amorphous InGaZnO4 (cooled at 3 K/ps), O atom (bonded to 2 In, 1 Ga and 1 Zn at 1.95 to 2.37 Å), defect-free, quenched sample 1 | HSE06 on r2SCAN geometries (remark: such values missed their lab check; a learned potential made the glass) | NQCC C_Q for ¹⁷O: 1.63 MHz
non-crystalline In–Ga–Zn oxide with [In]:[Ga]:[Zn] = 5:1:6, O atom (neighbours Zn at 2.11 Å (which has 4 O), In at 2.14 Å (5 O), In at 2.15 Å (4 O), In at 2.17 Å (6 O); 2.61 Å from the defect) at an O vacancy (charge +1; the missing O was bonded to 1 In and 3 Zn; nearest metals Zn at 1.8 Å, In at 2.0 Å, Zn at 2.5 Å, Zn at 2.8 Å and Zn at 3.7 Å) | LAK on r2SCAN geometries (remark: not checked against measurements; a learned potential made the glass; it may ionize in a larger cell; this form is never the stable one in HSE06) | Fermi contact coupling A<sub>iso</sub> of ¹⁷O: -73.2 MHz | smallest-magnitude principal value of the ¹⁷O hyperfine tensor: -60.8 MHz | intermediate-magnitude principal component of the oxygen-17 hyperfine interaction: -61.1 MHz | ¹⁷O HFC tensor principal value of greatest magnitude: -97.7 MHz
HfF4(100), top Hf atom (originally bonded to 6 F) carrying 1 NMe2 (the surface has 1 F fewer), 1.52 nm² cell | r2SCAN+rVV10 | Hf Bader charge: 2.75 e | total Bader charge of the ligands: -0.39 e | outward movement of the Hf atom: 0.05 angstrom | minimum bond length of the Hf atom to the surface: 2.03 angstrom | remaining back-bond count of the Hf atom to the surface: 5
gas-phase dissociative ionization e⁻ + SiH2(NHtBu) → SiH(NHtBu) + H⁺ + 2 e⁻ | r2SCAN-D4//ωB97X-D3(BJ) (remark: not checked against measurements) | E<sub>th</sub> (thermochemical, 0 K): 15.95 eV
F<sub>2</sub> on clean Ru(0001), coverage 0.99 per nm², reacted: split into 2 × F (on Ru), 1 F-F bond opened | r2SCAN+rVV10 | shortest F-Ru bond length between adsorbate and surface: 2.20 angstrom
ZnO, vacancy-copper pair (VZn–CuZn), charge -2, spin 1/2, about Cs symmetry, nucleus: Cu with 4 O at 1.82 to 2.08 Å, part of the defect and with the most spin | DD-PBE0 on HSE06 geometries (remark: transition-metal guests' couplings missed their lab check; the orbital term is left out, and may be large) | axial hyperfine parameter b of copper-63 (A∥ = a<sub>iso</sub> + 2b): 279 MHz
gas-phase reaction Al(CH3CH(CH2)CH3)2(dmap) → Al(CH3CH(CH2)CH3)2 + dmap, dmap: 1-dimethylamino-2-propoxide | a collision-limit estimate on ωB97M(2)//PBE0-D3(BJ) with Lindemann falloff (remark: not checked against measurements) | log10(k<sub>max</sub> / s⁻¹) at 300 °C in 100 Pa N<sub>2</sub>, with k<sub>max</sub> an upper bound on the rate constant: -31.3
reaction of [In(C<sub>2</sub>H<sub>3</sub>N<sub>3</sub>)(H<sub>2</sub>O)<sub>5</sub>]³⁺ with C<sub>2</sub>H<sub>3</sub>N<sub>3</sub> in water to yield [In(C<sub>2</sub>H<sub>3</sub>N<sub>3</sub>)<sub>2</sub>(H<sub>2</sub>O)<sub>4</sub>]³⁺ and H<sub>2</sub>O, ligand, in any protonation state: 1,2,4-triazole | r2SCAN-D4/SMD//B3LYP-D4 with no outer waters (remark: the same calculation in ωB97M-V/SMD missed its lab check; the method's mean absolute error on like measurements is 8.8 log units) | log K for binding at 25 °C: 0.9
V_O near the a-Al<sub>2</sub>O<sub>3</sub>/a-InGaZn<sub>4</sub>O<sub>7</sub> interface, 2.2 Å into the amorphous InGaZn4O7 from interface 1, total charge +2, reaction: H in the O vacancy + H on a nearby anion → the vacancy + H2 | r2SCAN + transition-state theory with a kT/h prefactor (remark: one path at one site in one model; the reactants have a lower arrangement; not checked against measurements) | log10 k<sub>f</sub> (k<sub>f</sub> in s⁻¹, ZPE-corrected) at 125 °C: -2.1 | log10 k<sub>f</sub> (k<sub>f</sub> in s⁻¹, ZPE-corrected) at 400 °C: 4.3
the reaction Ru(acac)(CO)2* → Ru(acac)(CO)* + CO* on Al-terminated RuAl(100), acac: acetylacetonate | rev-vdW-DF2 | TS Ru···C distance (bond cleavage): 3.42 angstrom | ν<sub>imag</sub> of the transition state (magnitude, slab frozen): 172 cm⁻¹ | net Bader charge of the adsorbate at the transition state: -3.18 e | change in forward activation energy on including zero-point energy: -0.06 eV
loss of one O atom from adsorbed MoO(CH<sub>3</sub>)Cl to the Mo(110) surface, leaving Mo(CH<sub>3</sub>)Cl* and O* | optB88-vdW//rev-vdW-DF2 (remark: this method puts whole depositions too far uphill) | reaction energy with each species adsorbed separately: -0.81 eV
insertion SiH<sub>2</sub>Cl<sub>2</sub>(g) + SiF<sub>2</sub>(g) → SiH<sub>2</sub>ClSiClF<sub>2</sub>(g) | ωB97M-V//ωB97X-D3(BJ) | Eckart-barrier tunneling enhancement factor at the highest saddle point at 100 °C: 1 | Eckart-barrier tunneling enhancement factor at the highest saddle point at 200 °C: 1 | Eckart-barrier tunneling enhancement factor at the highest saddle point at 300 °C: 1 | Eckart-barrier tunneling enhancement factor at the highest saddle point at 400 °C: 1
β-Si<sub>3</sub>N<sub>4</sub>(0001) with NH<sub>2</sub> and NH coverages of 6.0 and 6.0 nm⁻², band of the Si-N stretch of NH2 bonded to Si (mixed with the bend of CH bonded to two C and Hf; motion of the slab's own bonds; one mode per cell) at the reacting site after the step N-H* + Hf(MeCp)2Me(OMe) → N-Hf(MeCp)2(OMe)* + CH4, in-plane cell area of 1.5 nm² | PBEsol (remark: not checked against measurements; the product may have lower forms; rough, from few k-points) | in-plane infrared intensity I<sub>x</sub> + I<sub>y</sub> per cell: 81 km/mol
F in place of one N atom 2.4 Å below the N-terminated ε-TaN(10-11) surface | rev-vdW-DF2 (remark: magnetic, but relaxed without spin; metastable, as the impurity lies over 1 eV lower away from the site) | h_F above the clean-surface top atomic plane: -2.43 angstrom | F displacement from the ideal lattice site: 0.09 angstrom | shortest F–Ta distance: 2.11 angstrom | QTAIM charge of F: -0.84 e | maximal displacement magnitude among host atoms: 0.28 angstrom
non-crystalline In–Ga–Zn oxide with [In]:[Ga]:[Zn] = 2:1:1, Ga atom (neighbours O at 1.79, 1.85, 1.87 and 1.88 Å; nearest metal In at 2.99 Å), non-defective cell, melt-quench realization 7 | HSE06 ΔSCF on r2SCAN geometries (remark: not checked against measurements; a learned potential made the glass) | E<sub>B</sub>(Ga 2p) − ⟨E<sub>B</sub>(Ga 2p, defect-free film)⟩: -0.10 eV
4H-SiC, nitrogen-hydrogen pair (N<sub>i</sub>–H<sub>i</sub>), 4H polytype, charge 0, Cs symmetry, atom: the defect's N, with 1 C and 2 Si as neighbours | r2SCAN | Einstein frequency along the stiffest axis (all other atoms fixed): 1071 cm⁻¹ | Einstein-oscillator wavenumber ν̃_E for one atom vibrating along its second-stiffest axis in an otherwise rigid lattice: 906 cm⁻¹ | Einstein-oscillator wavenumber ν̃_E for one atom vibrating along its axis of smallest force constant in an otherwise rigid lattice: 330 cm⁻¹
a-SiO<sub>2</sub> (4.1 OH/nm²), reaction O-H* + HfCp(NMe2)3 → O-Hf(C5H5)(NMe2)2* + HNMe2 (HfCp(NMe2)3 = (cyclopentadienyl)tris(dimethylamido)hafnium) at a full inhibitor layer of methanesulfonic acid (bound by MeSO3H + OH* → CH3SO3* + H2O; 3.4 per nm²), surface cell area 1.45 nm², p = 10 Pa | transition-state theory on rev-vdW-DF2//r2SCAN+rVV10 (remark: not checked against measurements; a spectator ligand has slipped on or left its metal; from a constrained structure, not a true saddle; one patch of a glass that a learned potential made; the slab has a lower form; with estimated vibrations) | log₁₀ of the net reaction rate per surface site (s⁻¹) at 150 °C, side reactions ignored: -28.2 | log₁₀ of the net reaction rate per surface site (s⁻¹) at 250 °C, side reactions ignored: -23.7 | log₁₀ of the net reaction rate per surface site (s⁻¹) at 350 °C, side reactions ignored: -20.7
wurtzite Al0.75Sc0.25N with Ca on 4.17% of the cation sites and Si on 4.17% of the cation sites, stress-free, one quasi-random Al32Sc12Si2Ca2N48 cell | LDA | stiffened longitudinal acoustic velocity along c: 9.01 km/s
isolated system of one neutral calcium atom and one neutral lead atom, lowest-energy electronic solution found, classical scattering integral over the repulsive part of the pair potential, energy as E<sub>CM</sub> | scalar-relativistic CCSD(T) (remark: not checked against measurements) | diffusion cross section at 100 eV: 5.09 Å² | diffusion cross section at 300 eV: 3.05 Å² | diffusion cross section at 1000 eV: 1.62 Å² | diffusion cross section at 3000 eV: 0.841 Å²
aqueous-phase scission of the silicon–oxygen bond in Si(OSiH<sub>3</sub>)(OH)<sub>2</sub>-OH (a molecular model for SiO<sub>2</sub>) by HF, 3 additional explicit water molecules, 1 M etchant, associative pathway, not the lowest path found | ωB97M-V/SMD//B3LYP-D4 (remark: this method missed its lab check) | Gibbs free energy of activation ΔG‡ at 25 °C for the greatest climb from the reactants or any previously reached minimum: 63.3 kJ/mol
tetragonal (P42/nmc) ZrO2 with Tm on 12.5% of the cation sites and compensating vacancies on 3.12% of the O sites, stress-free, one quasi-random Zr28Tm4O62 cell | r2SCAN+rVV10 | mass density: 6.495 g/cm3 | effective polar phonon wavenumber: 250 cm⁻¹
gas-phase reaction [GaEt]2 → 2 GaEt | a collision-limit estimate on r2SCAN-D4//PBE0-D3(BJ) (remark: not checked against measurements) | log₁₀ of the upper-bound high-pressure-limit rate coefficient in s⁻¹ at 200 °C: 10.4 | log₁₀ of the upper-bound high-pressure-limit rate coefficient in s⁻¹ at 300 °C: 11.8 | log₁₀ of the upper-bound high-pressure-limit rate coefficient in s⁻¹ at 400 °C: 12.8
MgO (space group Fm-3m), Mg primary knock-on atom (PKA), individual trajectory, 184-atom cell, T = 0 K, struck atom bound to 6 O atoms and given 117 eV of kinetic energy, directed about 3° from [100] and 3° from the direction of a bonding partner, O atom 2.1 Å forward along the recoil axis at a lateral offset of 0.1 Å | HSE06 on r2SCAN geometries (remark: not checked against measurements) | E<sub>stored</sub> (relaxed defect configuration): 9.75 eV
F⁻ attack on a Ge(GeH<sub>3</sub>)(SiH<sub>3</sub>)(OH)-SiH<sub>3</sub> cluster representing SiGe with Ge–Si bond rupture in aqueous medium, reactants plus 3 explicit H2O, etchant conc. 1 M, direct non-adduct route | PBE0-D3(BJ)/SMD//B3LYP-D4 (remark: this method missed its lab check; rough, as its top isn't a saddle; ωB97M-V's barriers for Ge and SiGe are far above those from measured etch rates) | Gibbs free energy of activation ΔG‡ at 25 °C for the greatest climb from the reactants or any previously reached minimum: 145.9 kJ/mol | log10 of the reaction rate per bond in 1/s from the Eyring equation at 25 °C with 1 M etchant: -12.8
non-crystalline SrTiO<sub>3</sub>, reaction Sr-O + H2O → Sr-OH + H-O of one molecule with one Sr-O bond, at one 2.41 Å bond picked for a low product, with the attacked Sr bonded to 7 O, and the leaving O to 1 Ti and 3 Sr at angles of 98°, 112° and 116° to the bond | rev-vdW-DF2 on r2SCAN+rVV10 geometries (remark: not checked against measurements; a learned potential made the glass; other bonds change too; the search is unsure in glasses with a metal) | encounter complex energy relative to the infinitely separated molecule and glass: -0.99 eV
Al/Ni-terminated NiAl(110) with adsorbed NH<sub>2</sub>CH<sub>2</sub>CH<sub>2</sub>NH<sub>2</sub> | r2SCAN+rVV10//rev-vdW-DF2 (remark: the same calculation in rev-vdW-DF2 missed its lab check on binding energies) | harmonic free energy of adsorption at 10 Pa and 200 °C: -0.29 eV | harmonic free energy of adsorption at 10 Pa and 300 °C: -0.01 eV | harmonic free energy of adsorption at 10 Pa and 400 °C: 0.27 eV
Co(Me-amd)2 adsorbed on Co(0001), Me-amd: N,N'-dimethylacetamidinate | detailed balance with unit sticking on rev-vdW-DF2 (remark: this method missed its lab check on binding energies) | common logarithm of the desorption rate coefficient k<sub>des</sub> in s⁻¹ at 200 °C: -11.3 | common logarithm of the desorption rate coefficient k<sub>des</sub> in s⁻¹ at 300 °C: -5.0 | common logarithm of the desorption rate coefficient k<sub>des</sub> in s⁻¹ at 400 °C: -0.5
the reaction CO2* → CO* + O* on Ir(111) precovered with 5.8 O per nm², 1.03 nm² cell | harmonic transition-state theory on r2SCAN+rVV10//rev-vdW-DF2 (remark: the same calculation in rev-vdW-DF2 missed its lab check on clean surfaces' barriers; the barrier may be too high, as the path starts above the reactants' lowest state) | log10(k<sub>f</sub>/s⁻¹) at 200 °C: 2.1 | log10(k<sub>f</sub>/s⁻¹) at 300 °C: 3.6 | log10(k<sub>f</sub>/s⁻¹) at 400 °C: 4.7 | log10 of the site-normalized backward rate constant in s⁻¹ at unit coverages, 300 °C: 1.4 | decadic logarithm of the reactive sticking coefficient at 300 °C in the absence of blocking by the layer: -7.5
H/Si(001)-(2×1), H-covered everywhere but the reaction site, reaction GeH2* → Ge* + H2(g) (elimination from an adsorbed fragment; the group's H leaves with one of its own H atoms) bridging neighbouring atoms of two dimers in one row (Si and Si), A = 2.36 nm² per surface cell | transition-state theory on RPBE//r2SCAN+rVV10 (remark: not checked against measurements) | log10 of k in 1/s for the activated step at a temperature of 400 °C: 2.8 | log10 of k in 1/s for the activated step at a temperature of 600 °C: 5.3 | log10 of k in 1/s for the activated step at a temperature of 800 °C: 6.9 | log10 of k in 1/s for the activated step at a temperature of 1000 °C: 8.0
a-Ga-Zn-O (cation ratio Ga:Zn = 1:5), Zn atom (bonded to 4 O; 2.58 Å from the defect) at interstitial H (charge +1; as a hydroxyl; nearest metals Zn at 2.4 Å, Zn at 2.6 Å, Zn at 2.6 Å, Zn at 2.6 Å and Zn at 2.7 Å) | r2SCAN (remark: not checked against measurements; a learned potential made the glass; without the cell's charged background, about 0.2 eV higher per unit of positive charge; with the core hole its sign may differ) | initial-state chemical shift of the Zn 1s binding energy from its mean in the defect-free film: 0.10 eV | initial-state ΔBE(Zn 1s) vs. the same atom without the defect: 0.39 eV
CCN* → C2* + N* on Ru/Si-terminated RuSi(110) with the CsCl structure | RPBE//rev-vdW-DF2 (remark: a much lower path may exist) | barrier height from the adsorbed reactant to the transition state: 2.49 eV
polar orthorhombic (Pca21) Hf0.5Zr0.5O2, (011) film at -2% biaxial strain, one quasi-random Hf16Zr16O64 cell, single domain, axis 1 the long one and 3 along the polarization as counted from fluorite | LDA (remark: not checked against measurements) | C<sub>11</sub>: 463 GPa | C<sub>22</sub>: 439 GPa | C<sub>33</sub>: 401 GPa | C<sub>23</sub>: 153 GPa | C<sub>13</sub>: 155 GPa | C<sub>12</sub>: 200 GPa